Computed values

crystal & case & functional & remark & initial-state contribution to the Ga 1s binding energy shift from the average over Ga atoms in the defect-free film [eV] & Ga 1s BE shift (initial state only, same atom, defective minus pristine) [eV] \\
\hline
amorphous InGaZnO$_{4}$ cooled from the melt at 3 K/ps & Ga atom (bonded to 4 O; 3.51 Å from the defect) at an O vacancy holding two H (charge +2; as one H on metal and a hydroxyl; the missing O was bonded to 1 In, 1 Ga and 2 Zn; nearest metals Ga at 1.9 Å, Zn at 2.1 Å, Zn at 2.5 Å, In at 2.6 Å and Ga at 3.5 Å) & DFT (r2SCAN) & not checked against measurements; a learned potential made the glass; includes a lasting rearrangement of the glass; without the cell's charged background, about 0.2 eV higher per unit of positive charge; with the core hole its sign may differ & 0.00 & 0.28 \\